Calculated properties

protolytic elimination of HCl from PtCl2(CO)2 + CH3CH2OH to form Pt(CH3CH2O)Cl(CO)2 in the gas phase by transition-state theory with Eckart tunneling on ωB97M-V//ωB97X-D3(BJ) (remark: this method missed its lab check on rates) → decadic logarithm of the reaction rate constant in cm³ per molecule per second at 100 °C in the high-pressure limit -26.8, decadic logarithm of the reaction rate constant in cm³ per molecule per second at 200 °C in the high-pressure limit -24.3, decadic logarithm of the reaction rate constant in cm³ per molecule per second at 300 °C in the high-pressure limit -22.7, decadic logarithm of the reaction rate constant in cm³ per molecule per second at 400 °C in the high-pressure limit -21.5
the gas-phase ligand exchange Rh(EtCp)(chd) + AlH3 → RhH(chd) + AlH2(EtCp), chd: 1,3-cyclohexadiene by transition-state theory with Eckart tunneling on r2SCAN-D4//ωB97X-D3(BJ) (remark: not checked against measurements; in ωB97M-V at 300 °C it's limited by the products' separation, so only an upper bound) → decadic logarithm of the reaction rate constant in cm³ per molecule per second at 100 °C in the high-pressure limit -27.5, decadic logarithm of the reaction rate constant in cm³ per molecule per second at 200 °C in the high-pressure limit -23.0, decadic logarithm of the reaction rate constant in cm³ per molecule per second at 300 °C in the high-pressure limit -20.1, decadic logarithm of the reaction rate constant in cm³ per molecule per second at 400 °C in the high-pressure limit -18.0
the gas-phase protolysis NbF5 + HBr → NbBrF4 + HF by transition-state theory with Eckart tunneling on r2SCAN-D4//ωB97X-D3(BJ) (remark: the same calculation in ωB97M-V missed its lab check on rates) → decadic logarithm of the reaction rate constant in cm³ per molecule per second at 100 °C in the high-pressure limit -16.1, decadic logarithm of the reaction rate constant in cm³ per molecule per second at 200 °C in the high-pressure limit -15.4, decadic logarithm of the reaction rate constant in cm³ per molecule per second at 300 °C in the high-pressure limit -14.9, decadic logarithm of the reaction rate constant in cm³ per molecule per second at 400 °C in the high-pressure limit -14.6
the gas-phase abstraction Pt(CH3)2(CO)2 + CH3 → Pt(CH2)(CH3)(CO)2 + CH4 by transition-state theory with Eckart tunneling on PBE0-D3(BJ)//ωB97X-D3(BJ) (remark: not checked against measurements) → decadic logarithm of the reaction rate constant in cm³ per molecule per second at 100 °C in the high-pressure limit -16.7, decadic logarithm of the reaction rate constant in cm³ per molecule per second at 200 °C in the high-pressure limit -16.1, decadic logarithm of the reaction rate constant in cm³ per molecule per second at 300 °C in the high-pressure limit -15.6, decadic logarithm of the reaction rate constant in cm³ per molecule per second at 400 °C in the high-pressure limit -15.2